{"formula": "GaPtSi", "sg": "P4/nmm, No. 129", "case": "(100) face, 10.2 Å thick film", "xc": "HISS", "remark": "doubtful: it includes the strain energy of another functional's geometry", "surface energy σ [J m-2]": 1.3}
{"formula": "AuCaGaIn", "sg": "C2/m, No. 12", "case": "(110) face, 8.2 Å thick film", "xc": "HSEsol+SOC", "remark": "doubtful: it includes the strain energy of another functional's geometry", "surface energy σ [J m-2]": 1.1}
{"formula": "Pb2CdS3", "sg": "Immm", "case": "(100) surface, 8.0 Å film", "xc": "PET-MAD-S 1.6 (machine-learned potential)", "surface energy σ [J m-2]": 0.4}
{"formula": "BiCa2Na3O6", "sg": "Fddd, No. 70", "case": "(001) face, 10.0 Å thick film", "xc": "DFT-r2SCAN", "surface energy σ [J m-2]": 1.1}